1. amorphous In-Ga-Zn oxide (In:Ga:Zn = 1:4:1), Ga atom (with a share of the trapped electrons; neighbours O at 1.89, 1.89 and 1.99 Å; nearest metal Ga at 2.43 Å; 1.57 Å from the defect) at an O vacancy (charge 0; the missing O was bonded to 3 Ga; nearest metals Ga at 1.5 Å, Ga at 1.6 Å, Ga at 2.6 Å, Ga at 3.5 Å and Zn at 3.5 Å): r²SCAN ΔSCF (remark: not checked against measurements; a learned potential made the glass) EB(Ga 2p) − ⟨EB(Ga 2p, defect-free film)⟩ -0.13 eV